| Compound | Space group | Case | Theory | Remark | Energy relative to the C2/m ordering with 52% unlike pairs [meV per atom] |
|---|---|---|---|---|---|
| Hf2Ti5N7 | C2/m | C2/m order with 43% unlike pairs | WC | doubtful: it includes the strain energy of another functional's geometry | -5.651 |